First-principles data

PBE0-D3(BJ) run on gas-phase reaction Hf(NMe2)3(NEt2) → Hf(NMe2)2(NEt2) + NMe2 finished: interatomic distance from hafnium to the nitrogen atom of the leaving ligand in the reactant = 2.043 Å, total Wiberg-Mayer bond order to the dissociating ligand = 0.93, k_rel (relaxed force constant) of the bond undergoing dissociation = 288 N/m, net charge on the dissociating ligand in the undissociated reactant from Bader analysis = -0.62 e, non-ZPE-corrected dissociation energy to fragments in their unrelaxed geometries = 401 kJ mol⁻¹
RPBE ΔSCF on r²SCAN+rVV10 geometries run on bare Ir(111), Ru atom (bonded to H and 10 C) of intact adsorbed Ru(EtCp)2, coverage 0.98 per nm² (remark: its lab check passed, but had no case like this; partly dissociated, with a bond stretched by over 18%; its calibration, in a metal, may not carry over; at best metastable, as a reacted form is lower; less sure for a transition metal in a compound) finished: Ru 3d5/2 binding energy (referenced to the Fermi level, calibrated to one measured line) = 280.85 eV
r2SCAN run on amorphous InGaZnO4 quenched at 3 K/ps, O atom (bonded to 3 In and 1 Ga; 2.38 Å from the defect) at interstitial H (charge +1; as a hydroxyl; nearest metals Zn at 2.4 Å, In at 2.6 Å, In at 2.7 Å, In at 2.8 Å and In at 2.8 Å) (remark: not checked against measurements; a learned potential made the glass; without the cell's charged background, about 0.2 eV higher per unit of positive charge; with the core hole its sign may differ) finished: initial-state chemical shift of the O 1s binding energy from its mean in the defect-free film = 0.36 eV, initial-state chemical shift of the O 1s XPS binding energy from the same atom's defect-free value = -0.03 eV
HISS run on Si, Vac_Si–Sn_Si, net spin 1 μB at charge +1 and 2 μB at charge 0 (remark: it has rearranged away from the named sites; the spin is unsure; such values missed their lab check) finished: vertical photoluminescence energy for electron capture at charge +1 = 1.02 eV, E_abs for electron photoemission to the conduction band from q = 0 (vertical) = 1.21 eV, vertical photoluminescence energy for hole capture at charge 0 = 0.21 eV, E_abs for hole photoemission to the valence band from q = +1 (vertical) = 0.40 eV
r²SCAN+rVV10 run on Pca2_1 Hf0.5Zr0.5O2 (010) slab in vacuum (6 cation layers), polar axis c, Hf and Zr in alternate planes, with 2 NH3 taken up on each face per 27 Å² cell (remark: not checked against measurements) finished: bulk-normalized polar displacement at the slab center (component along the bulk polarization) = 110 %, mid-film cation–anion polar displacement (in-plane magnitude) = 0.316 Å, magnitude of the out-of-plane cation–anion polar displacement at the film center = 0.000 Å
rev-vdW-DF2 run on Si-terminated IrSi(011) surface with one Si atom at 1.5 Å depth replaced by In, axes b < a < c (remark: this method missed its lab check on pure metals; metastable, as the impurity lies lower away from the site) finished: substitution energy E_sub with InH3 gas minus 3/2 H2 as the In reservoir and solid Si as the Si reservoir = 0.06 eV
PBEsol at r²SCAN's lattice run on anatase TiO2 [I41/amd], N on O's site next to interstitial H, charge 0, Cs symmetry, local vibrational mode: the highest of 2, mainly a stretch of N-H finished: harmonic frequency = 3225 cm-1
RPA@PBEsol//r²SCAN+rVV10 run on TiCl4 adsorbed on AlN(0001) with NH2 on 3/4 of the top Al atoms and NH3 on the remaining 1/4, coverage 1.00 per nm², intact (remark: not checked against measurements; the slab has an unscreened polarization field) finished: adsorption energy E_ads (negative = exothermic) = -0.28 eV